Computed values

Formula  Space group  System  Method  Remark  Barrier to migration parallel to the (001) plane [eV]  Upper limit on the migration energy for diffusion in all three dimensions [eV]
tungsten disilicide  I4/mmm  interstitial palladium (Pd_i) diffusion  RPBE on r2SCAN geometries  not checked against measurements  3.13  3.58